crystal, space group, case, theory, remark, result
zinc-blende GeSi, F-43m, Au on Si's site, DD-RSH-CAM, -, "distance from the Au atom to its nearest neighbour, Ge (charge +1) 2.45 Å; displacement of the Au atom from the lattice site (charge +1) 0.15 Å; distance from the Au atom to its nearest neighbour, Ge (charge 0) 2.43 Å; displacement of the Au atom from the lattice site (charge 0) 0.11 Å; distance from the Au atom to its nearest neighbour, Ge (charge -1) 2.42 Å; displacement of the Au atom from the lattice site (charge -1) 0.06 Å"
YNi3Ga2, P6/mmm, DFT-r2SCAN optimised crystal structure, r2SCAN meta-GGA, -, mean Fermi velocity 4.92 ×10⁵ m/s
gas-phase reaction BaEt2 → BaHEt + C2H4, -, -, transition-state theory on ωB97M(2)//PBE0-D3(BJ), not checked against measurements; the saddle lies below the separated products, log10 of the high-pressure rate constant in s⁻¹ (200 °C) 4.2; log10 of the high-pressure rate constant in s⁻¹ (300 °C) 5.8; log10 of the high-pressure rate constant in s⁻¹ (400 °C) 7.0
amorphous oxide of In and Zn in the atomic ratio 1:1, -, "O atom (bonded to 4 In at 2.08 to 2.28 Å), quenched, defect-free, sample ID 3", LAK on r2SCAN geometries, such values missed their lab check; a learned potential made the glass, quadrupole coupling C_Q of ¹⁷O 2.19 MHz
[CrF2(OH)2(H2O)2]− in water, -, "octahedral quartet, three unpaired electrons", B3LYP-D4/C-PCM with no outer waters, -, shortest bond length from Cr to F 1.908 Å; longest bond length from Cr to F 1.915 Å; bond length from Cr to hydroxide 1.922 Å; shortest bond length from Cr to water 2.159 Å; longest bond length from Cr to water 2.167 Å
clean (110) surface of RuAl, -, "surface Al atom (bonded to 6 Ru and 4 Al, and to Al of the adsorbate; 0.1 Å below the adsorbate-free surface's top heavy atom) beside intact adsorbed AlMeCl2, surface coverage 1.00 nm⁻²", r2SCAN ΔSCF on r2SCAN+rVV10 geometries, "its lab check passed, but had no case like this; its calibration, in a metal, may not carry over; at best metastable, as a reacted form is lower", "core-level Al 2p3/2 binding energy (from the Fermi level, calibrated to one measured line) 71.74 eV"
the gas-phase reaction AlBr2Cl → AlBrCl + Br, -, -, rev-vdW-DF2//PBE0-D3(BJ), not checked against measurements, reaction enthalpy at 298 K 387.9 kJ/mol
[AsO2(OH)]²⁻ anion in water, -, S = 0 state in trigonal-pyramidal geometry, ωB97M-V/SMD//B3LYP-D4 with 12 explicit outer waters, -, mean total intrinsic atomic orbital charge on the outer waters -0.81 e